Formula, Case, Method, Result
α-quartz SiO2(0001) with 9.7 geminal silanols per nm², "etch step (*O)2Si(OH)2 + HF(g) + HF(g) → (*O)2SiF(OH) + HF(g) + H2O(g) (HF replacing OH, with a second HF as the proton's relay), 1.44 nm² cell", r²SCAN+rVV10, Si-F distance of the newly formed bond in the product 1.59 Å
Si(111) surface with each topmost Si atom capped by a single CH3, "etch step (*Si)3Si(CH3) + HF(g) + H2O(g) → (*Si)2SiF(CH3) + *SiH + H2O(g) (HF breaking the Si-Si back bond, with H2O as the proton's relay), 1.15 nm² cell", r²SCAN+rVV10, product Si-F bond length (new bond) 1.65 Å; product Si-H bond length (new bond) 1.50 Å
β-Si3N4(0001) slab capped with 6.0 NH2/nm² and 6.0 NH/nm², "etch step (*N)2(*NH)Si(CF3) + HF(g) → (*N)2SiF(CF3) + *NH2 (HF breaking the Si-N back bond (to *NH)), 1.50 nm² cell", r²SCAN+rVV10, product Si-F bond length (new bond) 1.67 Å; product N-H bond length (new bond) 1.00 Å